Computed values

| formula | system | method | remark | IR intensity per cell from the dynamic dipole normal to the surface [km/mol] |
|---|---|---|---|---|
| α-cristobalite SiO2(101) with 4.9 single silanols per nm² | band of the Si-O stretch of OH bonded to Si (mixed with the motion of the slab's own bonds; the higher in wavenumber of 2 such; one mode per cell) at the reacting site before the step O-Hf(C5H5)(NMe2)2* → O-HfH(C5H5)(NMe2)* + MeN=CH2 (earlier: HfCp(NMe2)3 binds at O-H and loses NMe2 as HNMe2), 1.6 nm² cell | PBEsol | not checked against measurements | 22 |
| Si(100)-(2×1)-H phase with all dimers doubly occupied as H–Si–Si–H | band of the antisymmetric deformation of CH3 bonded to Al (4 modes per cell) at the reacting site after the step Si-H* + AlMe3 → Si-AlMe2* + CH4, in-plane cell area of 1.2 nm² | r2SCAN+rVV10 | not checked against measurements; this method's intensities are noisy on Si and Ge, and weak ones by twofold or more; the product may have lower forms | 6.0 |